Calculated properties

r2SCAN+rVV10 run on rhombohedral Ac₅SbSe₄ (space group R3̄m, rhombohedral) finished: theoretical density = 8.02 g/cm³, energy above the lowest-energy combination of other phases = 7 meV per atom, E_coh = 5.31 eV atom⁻¹, DOS at EF = 0.48 per eV per atom
r2SCAN run on rhombohedral Ti₂Co₃Si (space group R3̄m, rhombohedral) finished: theoretical density = 6.89 g/cm³, energy above the lowest-energy combination of other phases = 108 meV per atom, E_coh = 5.19 eV atom⁻¹, DOS at EF = 0.70 per eV per atom
r2SCAN run on monoclinic TiWO₄ (space group P2₁/c, monoclinic) finished: theoretical density = 7.49 g/cm³, energy above the lowest-energy combination of other phases = 88 meV per atom, E_coh = 6.63 eV atom⁻¹, DOS at EF = 0.13 per eV per atom
r2SCAN run on monoclinic FeTaO₄ (space group C2/m, monoclinic) finished: theoretical density = 6.54 g/cm³, energy above the lowest-energy combination of other phases = 4 meV per atom, E_coh = 6.50 eV atom⁻¹